DFT results

Within revTPSS, Ta3Al2SiC5 in P1 (remark: doubtful: it includes the strain energy of another functional's geometry) is found to have an energy of formation of -0.10 eV per atom. AlIn2N6Sc3 in C2/m was studied in PET-OMAD-S (machine-learned potential), where its energy of formation equals -1.14 eV per atom. Within optB86b-vdW, a sheet of InSe in R3m (1 layer) (remark: doubtful: it includes the strain energy of another functional's geometry) is found to have an energy of formation of -0.41 eV per atom. Within PBE+D3(BJ), In6Te5S in Cm is found to have an energy of formation of -0.31 eV per atom. ScAlO3 in Imma was studied in optB86b-vdW (remark: doubtful: it includes the strain energy of another functional's geometry), where its energy of formation equals -3.47 eV per atom. Within PBE+D3, CdBiO2Br in P21/m is found to have an energy of formation of -1.20 eV per atom. Within PET-OMat-S (machine-learned potential), Al2GaP3 in P3m1 is found to have an energy of formation of -0.56 eV per atom. WMo2Si6 in Immm was studied in DFT (LDA) (remark: doubtful: it includes the strain energy of another functional's geometry), where its energy of formation equals -0.54 eV per atom. Au3HfIn3Zr in Fmm2 was studied in DFT-r2SCAN, where its energy of formation equals -0.36 eV per atom. Ni2Al5 in C2/m was studied in DFT-r2SCAN (remark: doubtful: it includes the strain energy of another functional's geometry), where its energy of formation equals -0.33 eV per atom. ordered Mg0.5Zn1.5SnO4 in Pm was studied in MACE-MPA-0 (machine-learned potential), where its energy of formation equals -1.82 eV per atom. Within PET-OMAD-S (machine-learned potential), S2Se3Sn3Te in Cm (remark: doubtful: it includes the strain energy of another functional's geometry) is found to have an energy of formation of -0.31 eV per atom. Zr6CoAlGa in P-6 was studied in MACE-MPA-0 (machine-learned potential), where its energy of formation equals -0.39 eV per atom. indium(III) oxide in P21/m was studied in revPBE (remark: doubtful: it includes the strain energy of another functional's geometry), where its energy of formation equals -1.29 eV per atom. When In2O3 (Ia-3) is measured, the formation enthalpy is -907.1 kJ/mol (298 K). delta-TiH2 in Fm-3m was studied in DFT-PBEsol (remark: doubtful: it includes the strain energy of another functional's geometry), where its energy of formation equals -0.59 eV per atom. As measured, it has a formation enthalpy of -144 kJ/mol (cubic, 298 K). Within DFT-r2SCAN, an isolated sheet of MoSe3TaTe is found to have an energy of formation of -0.69 eV per atom.